orthorhombic Lu2NiIn2Sn4 (Cmmm, No. 65), (0 4 1) surface, spin polarization neglected | DFT (r2SCAN) | electron work function 3.91 eV
orthorhombic Ti4BeN2 (Cmcm, No. 63), (1 3 0) surface | DFT (r2SCAN) | electron work function 3.84 eV
SrLa2Sc2O7 (I4/mmm), (110) surface | DFT (r2SCAN) (remark: perhaps lowered by a distortion) | surface energy per unit area 1.12 J/m2
orthorhombic Tb3NiSi2 (Pnma, No. 62), (2 0 1) surface | DFT (r2SCAN) | surface energy per unit area 1.27 J/m2
hexagonal ScPd5 (P6/mmm, No. 191) | DFT (r2SCAN) | volume per atom 17.1 Å³/atom
rhombohedral U2Os3Al (R-3m, No. 166) | DFT (r2SCAN) | elastic shear modulus 42 GPa | Young's modulus E 117 GPa
half-Heusler ZrPdSn | r²SCAN+rVV10 | mass per unit volume 8.26 g/cm^3 | E_hull (compound itself excluded from the hull) -143 meV per atom | cohesive energy (E_coh) 5.50 eV per atom [experiment: density 8.32 g/cm³ (AgAsMg type, powder, X-ray density)]
tetragonal germanium(IV) oxide | DFT (r2SCAN) | elongation ratio of the Wulff shape 1.6 | flatness of the Wulff construction 1 | fractional area of the dominant set of symmetry-equivalent faces on the Wulff polyhedron 27 % | weighted surface energy of the Wulff shape 1.40 J/m2 | formation energy at a particle size of 5 nm -1.713 eV per atom | sphericity of the Wulff shape 0.93
orthorhombic chromous orthosilicate (Cr2SiO4) (Fddd, No. 70), neutral vacant chromium site (Va_{Cr}) | DFT (r2SCAN) | net magnetic moment of the vacancy supercell relative to the pristine supercell 4 Bohr magnetons
monoclinic titanium(IV) carbonate (Ti(CO3)2) (P21/c, No. 14) | r²SCANh | calculated minimum direct band gap 3.29 eV | mass per unit volume 2.68 g/cm^3 | E_hull (compound itself excluded from the hull) 39 meV per atom
orthorhombic InCrO4 (Cmmm, No. 65) | r²SCAN+U | volume per atom 11.1 Å³/atom
tetragonal MnGaSn (P4/nmm, No. 129) | DFT (r2SCAN) | volume per atom 18.9 Å³/atom